When an O atom (bonded to 2 In and 2 Zn; 3.06 Å from the defect) at interstitial H (charge -1; as H on metal; nearest metals Zn at 1.7 Å, Zn at 1.8 Å, Zn at 2.8 Å, Zn at 3.0 Å and In at 3.0 Å) in non-crystalline In–Ga–Zn oxide with [In]:[Ga]:[Zn] = 1:1:2 is calculated with LAK on r2SCAN geometries (remark: such values missed their lab check; a learned potential made the glass; usually not the lowest form at this charge), the quadrupole coupling C_Q of ¹⁷O is -2.07 MHz.
We ran rev-vdW-DF2 on atomic N on the Si/Ti-terminated C54-TiSi2(131) surface (axes a < b < c, the most weakly bound atom of an adsorbed layer of 5.4 N atoms/nm² (4 per cell), with the others left on the surface, most stable site) and found that its vibrational frequency of N in the fixed host (lowest of three modes) is 439 cm⁻¹, its vibrational frequency of N in the fixed host (middle of three modes) is 491 cm⁻¹ and its vibrational frequency of N in the fixed host (highest of three modes) is 640 cm⁻¹.
When Ni(EtCp)2 adsorbed on Ni/Si-terminated NiSi(010) (axes b < a < c) is calculated with rev-vdW-DF2, the shortest bond from adsorbate C to surface Si is 1.97 Å, the longest C-C bond length within the adsorbate is 1.56 Å and the longest Ni-C bond length within the adsorbate is 2.15 Å.
We ran r2SCAN+rVV10 on an O atom (bonded to Mo; accepting an H bond from N; one of 2 alike) of intact adsorbed MoO2Cl2 on NH2/H-terminated AlN(10-10) (one NH2 on each top-layer Al, one H on each top-layer N) (θ = 1.08 nm⁻²) and found that its bond length O-Mo is 1.72 Å, its hydrogen-bond length from H to its acceptor (accepted from N) is 2.09 Å and its height above the adsorbate-free surface's top heavy atom is 0.8 Å.
When the P21/c monoclinic phase of HfO2 with Al dopants on 6.25% of cation sites and W co-dopants on 3.12% (fully relaxed, single Hf29Al2WO64 SQS) is calculated with HSE06, the mean static permittivity (at fixed strain) is 17.7, the lowest principal static permittivity (at fixed strain) is 14.8, the middle principal static permittivity (at fixed strain) is 18.2 and the highest principal static permittivity (at fixed strain) is 20.2.
We ran PBEsol ΔSCF on HSE06 geometries on an O atom (bonded to 4 Al at 1.78 to 2.03 Å; 1.5 Å into the amorphous Al2O3 from the interface) in a stack of orthorhombic HfO2(100) on amorphous Al2O3 (remark: atoms' shifts narrowly missed their lab check; one small model of the interface) and found that its core-level O 1s binding-energy shift (relative to the mean line inside the amorphous Al2O3) is -0.29 eV, its initial-state part of the O 1s shift (relative to the mean line inside the amorphous Al2O3) is -0.01 eV and its final-state (screening) part of the O 1s shift (relative to the mean line inside the amorphous Al2O3) is -0.28 eV.
We ran RPBE//r2SCAN+rVV10 on the reaction O-H* + Si(NMe2)4 → O-Si(NMe2)3* + HNMe2 (first ligand exchange) on α-Al2O3(0001) bearing 15.3 bridging OH per nm² (hydroxylated) (simulation cell of area 1.37 nm²) (remark: not checked against measurements) and found that its adsorption energy before reaction (negative if bound) is 0.64 eV, its reaction energy (from the separated reactants to the separated products) is 1.09 eV, its reaction energy (from the separated reactants to the separated products, at the best site found) is 0.97 eV, its reaction energy (from the separated reactants to the adsorbed products, before desorption) is 1.35 eV and its desorption energy of the gaseous product is -0.27 eV.
When 2H-WSe2 (P63/mmc) with Cl on 6.25% of the Se sites (2.0×10²¹ cm⁻³) (bulk layered crystal, periodic array of neutral dopants, at the undoped r2SCAN+rVV10 lattice, no spin-orbit coupling) is calculated with r2SCAN on r2SCAN+rVV10 geometries (remark: not checked against measurements; the mass is rough, as the band is strongly mixed), the band velocity relative to the undoped band's (corrected for the array's band folding, at the Fermi surface) is 0.88.
We ran binary-encounter-Bethe (BEB) theory on G0W0 levels//ωB97X-D3(BJ) on gaseous HfH2Cl (name: chlorodihydridohafnium) (remark: not checked against measurements) and found that its total electron-impact ionization cross section at 50 eV is 9.42 Å², its total electron-impact ionization cross section at 70 eV is 9.52 Å², its total electron-impact ionization cross section at 100 eV is 8.93 Å², its total electron-impact ionization cross section at 200 eV is 6.76 Å², its total electron-impact ionization cross section at 500 eV is 3.84 Å² and its total electron-impact ionization cross section at 1000 eV is 2.30 Å².
When a Ga atom (bonded to 5 O; 2.47 Å from the defect) at an O vacancy (charge +2; the missing O was bonded to 2 In and 2 Ga; nearest metals In at 2.1 Å, Ga at 2.2 Å, In at 2.2 Å, Ga at 2.5 Å and Ga at 3.7 Å) in amorphous InGaO_x (In/Ga = 2/1) is calculated with r²SCAN (remark: such values missed their lab check; a learned potential made the glass), the quadrupole coupling C_Q of ⁷¹Ga is 17.7 MHz and the field-gradient asymmetry η is 0.54.
We ran HISS on Cu-on-Ga substitutional defect near the amorphous SiO2/amorphous InGaZnO4 heterointerface (a-InGaZnO4 side of interface 1, d = 2.8 Å) (remark: one site in one model; shallow levels aren't counted; includes a wider rearrangement of the stack) and found that its stable charge with the Fermi level at the VBM of amorphous InGaZnO4 is 2 e and its stable charge with the Fermi level at the CBM of amorphous InGaZnO4 is -2 e.
When a near-interface Ge dangling-bond defect backed by one Ge and two Si at SiO2 on relaxed Si0.25Ge0.75(001) (0.9 Å into the Si0.25Ge0.75 from interface 1, total charge 0, reaction: Ge-H → H in one of that atom's back bonds) is calculated with HSE06 + transition-state theory with a kT/h prefactor (remark: one path at one site in one model; this method missed its lab check), the log10 of the zero-point-corrected forward rate per second (at 125 °C) is -7.3 and the log10 of the zero-point-corrected forward rate per second (at 400 °C) is 1.2.
When the band of the antisymmetric Si-C stretch of CH3 bonded to Si (mixed with the rock of CH3 bonded to Si; skeletal bend at Si bonded to two C and two O; one mode per cell) at the reacting site after the step O-H* + O-SiMe2(NMe2)* → (O)2SiMe2* + HNMe2 (earlier: SiMe2(NMe2)2 binds at O-H and loses NMe2 as HNMe2) on amorphous InGaZnO4 with a surface OH density of 6.9 nm⁻² (simulation cell of 1.2 nm²) is calculated with rev-vdW-DF2 (remark: one small patch, and a learned potential made the glass; the product may have lower forms), the mean length of the stretching bonds is 1.877 Å.
When a freestanding (011)-oriented monoclinic Hf0.5Zr0.5O2 (P21/c) thin film with a thickness of 8 cation layers (interleaved Hf and Zr planes, top and bottom surfaces each with 1 HF adsorbed per 38 Å² cell) is calculated with r2SCAN+rVV10 (remark: not checked against measurements; sensitive to the arrangement of H), the effective coordination number in cation layer 7 (counted from the face with the higher vacuum level) is 6.7 and the effective coordination number in cation layer 8 (counted from the face with the higher vacuum level) is 5.8.
We ran RPBE on diffusion of the Co vacancy along the coincidence interface of B20 CoSi(001) with Ti(0001) (6:15 lattice match, 0° rotation, strains of 3.4% and -0.5% in Ti) (remark: the same calculation in r2SCAN missed its lab check; an idealized interface; metastable, as the host can rebuild around the defect; not relaxed in its magnetic state; the saddle's electronic state is unsure; the interface was relaxed in a higher electronic state) and found that its migration barrier in the easiest direction minus the bulk's is -0.65 eV and its migration barrier in the easiest direction minus the bulk's, plus the segregation energy is -0.98 eV.
We ran CCSD(T)//ωB97X-D3(BJ) on the gas-phase abstraction Nb(CH3)3Cl2 + CH3 → Nb(CH3)3Cl + CH3Cl (remark: the same calculation in ωB97M-V missed its lab check on transition metals' reaction enthalpies) and found that its reaction enthalpy at 298 K is 34.0 kJ/mol.
We ran r²SCAN on an added Al atom (bonded to 4 O at 1.74 to 1.81 Å; 2.9 Å into the amorphous HfO2 from the electrode's outer plane) at Al on Hf's site (2.9 Å into the amorphous HfO2 from the electrode's outer plane) in a stack of amorphous HfO2 between Ti3AlC(001) electrodes (remark: one small model of the interface; includes a wider rearrangement of the stack; the stack's own moments are left out) and found that its Bader charge of Al (ground state) is 2.58 e and its gain of electrons on the atom with a core hole (in the bands within about 1 eV of the Fermi level) is 0.03.
We ran r2SCAN on r2SCAN+rVV10 geometries on a Ta atom (in C8H24N4Ta; bonded to 4 N, and to 2 Ir of the surface) of the adsorbed product of the step Ta(NMe2)5 → Ta(NMe2)4* + NMe2* on bare Ir(111) (coverage 0.98 per nm²) (remark: the product may have lower forms) and found that its Bader charge of Ta (ground state) is 2.31 e, its Bader charge of Ta (with the core hole, counting its charge) is 1.84 e and its adsorbate's gain of Bader electrons with the core hole (which overstates the charge transfer) is 1.15.
When Rh(C2H4)2(O2C5H7) adsorbed on CO-precovered Rh(111) at 7.6 CO nm⁻² (1.57 nm² cell, acac: acetylacetonate) is calculated with rev-vdW-DF2, the net Bader charge on the adsorbate is 0.09 e, the work function change on adsorption is -1.12 eV and the highest harmonic wavenumber of the adsorbate is 3195 cm-1.
We ran r²SCAN on Cu replacing Sc at the coincidence interface between Al3Sc(111) and Ru(0001) (A = 0.87 nm² per solute, coincidence lattice of 3:13 surface meshes, azimuthal rotation 16.1°, Ru strained by 2.7% and 2.7%) (remark: not checked against measurements; an idealized interface, with no sites tried inside the Ru; the conductor would break within itself first) and found that its free-surface segregation energy from a substitutional site in bulk Al3Sc (negative if bound) (solute on the Ru fracture surface) is 0.42 eV.
When SiH2F(a) → SiH2(a) + F(a) on the Pt(111) facet is calculated with optB88-vdW//rev-vdW-DF2 (remark: not checked against measurements), the reaction energy (each species adsorbed separately) is 1.46 eV.
When C-on-O substitutional defect near the amorphous Al2O3/amorphous InGa3Zn2O8 heterointerface (a-InGa3Zn2O8 side of interface 1, d = 1.0 Å) is calculated with HSE06 (remark: one site in one model; one charge is only metastable; the glass itself may hold the carrier; this method missed its lab check), the transition level above valence band of amorphous InGa3Zn2O8 (-1/-2) is 2.87 eV.
When Cl on O's site next to Ga on Zr's site in monoclinic ZrO2 in P21/c (charge +1, spin 1/2, on the O site with 3 Zr at a mean 2.09 Å, about C1 symmetry, nucleus: Zr with 7 O at 2.05 to 2.30 Å, 2.05 Å from the atom with the most spin) is calculated with PBEsol on HSE06 geometries (remark: this charge is never the stable one; the isotropic part lacks core polarization), the axial ⁹¹Zr hyperfine coupling b (A∥ = a + 2b) is -0.46 MHz.
When interstitial carbon just below the Si/Ti-terminated (210) surface of TiSi (axes b < c < a, 1.0 C atoms/nm², most stable site up to 2.15 Å deep) is calculated with rev-vdW-DF2 (remark: a host atom moved far off its site), the vibrational frequency of C in the fixed host (lowest of three modes) is 304 cm⁻¹, the vibrational frequency of C in the fixed host (middle of three modes) is 325 cm⁻¹ and the vibrational frequency of C in the fixed host (highest of three modes) is 628 cm⁻¹.
When AlAs (F-43m) with Ge on 1.56% of the Al sites (3.4×10²⁰ cm⁻³) (periodic array of neutral dopants, at the undoped r2SCAN lattice, no spin-orbit coupling) is calculated with LAK on r2SCAN geometries (remark: not checked against measurements; other states lie between the host-like edges), the theoretical change in the band gap on doping (between the host-like band edges) is -0.006 eV.
When the (Li_i + As_N) complex in wurtzite gallium nitride in P63mc (most favourable atomic arrangement for each defect charge) is calculated with HSE06 (remark: the pair may not be bound; not checked against measurements), the transition level above valence band (+2/+1) is 0.06 eV, the pressure coefficient of the transition level's height above the valence band (+2/+1) is -3 meV/GPa and the pressure coefficient of the transition level's depth below the conduction band (+2/+1) is 41 meV/GPa.
When Al on Si's site next to Be on Si's site in 4H-SiC in P63mc (4H polytype, charge -1, spin 1, on the hexagonal site of Si and the hexagonal site of Si, about C1 symmetry, nucleus: Si with 4 C at 1.84 to 1.90 Å, 1.87 Å from the atom with the most spin) is calculated with r2SCAN on HSE06 geometries (remark: the ground state is unsure), the net spin on the atom (in its Voronoi cell) is 0.004 electrons.
When a surface O atom (bonded to 4 La; 0.9 Å below the adsorbate-free surface's top heavy atom; one of 3 alike) beside reacted hexafluorobutadiene (split into 3 × F (on La) and C4F3 (on La and O)) on bare hexagonal La2O3(0001) (coverage 0.83 per nm²) is calculated with PBEsol ΔSCF on r2SCAN+rVV10 geometries (remark: its lab check passed, but had no case like this; the substrate's O line converged slowly; other products may be lower; a little less sure, as it converged slowly), the core-level O 1s binding-energy shift (relative to the substrate's own line) is 0.06 eV.
We ran ωB97M-V//r2SCAN+rVV10 on the reaction Al* + 3 F* + 2 PMe3(g) → Al vacancy + AlF3(PMe3)2(g) at a top Al atom (originally bonded to 5 F) on α-AlF3(11-20) surface (cell area 1.39 nm²) (remark: not checked against measurements) and found that its overall reaction energy per atom removed is 1.94 eV.
We ran ωB97M-V/SMD//B3LYP-D4 on the wet-etch step in which aqueous NH2O⁻ cleaves SiF3-H at the Si-H bond (3 added explicit waters, c(etchant) = 1 mol/L, along the associative path) (remark: this method missed its lab check; no saddle was found, so a constrained structure stands in for it) and found that its Gibbs energy of the first transition state relative to the separated reactants (Si-O forms, 25 °C) is 37.6 kJ/mol.
When a C atom (in C8H24N4Ta; bonded to 3 H and N; one of 8 alike) of the adsorbed product of the step Ge-H* + Ta(NMe2)5 → Ge-Ta(NMe2)4* + HNMe2 on H/Ge(100)-(2×1) (1 ML, one H per dimer atom) (θ = 0.78 nm⁻²) is calculated with HSE06 ΔSCF on r2SCAN+rVV10 geometries (remark: its lab check passed, but had no case like this; the product may have lower forms), the core-level C 1s binding energy (from the vacuum level of the adsorbate-free surface, calibrated to one measured line) is 290.91 eV.
We ran PBE0-D3(BJ)/SMD//B3LYP-D4 on the oxidation of the Si-Si bond in the silicon cluster model SiH(SiH3)F-SiH3 by aqueous H2O2/HCl (nonconcerted oxidation, 3 additional explicit H₂O, 1 M preformed etchant complex) (remark: this method missed its lab check) and found that its Gibbs energy barrier at 25 °C (largest rise from the reactants or any minimum reached first) is 89.6 kJ/mol and its log10 of the Eyring rate per bond in s⁻¹ (25 °C, 1 mol/L of preassociated etchant) is -2.9.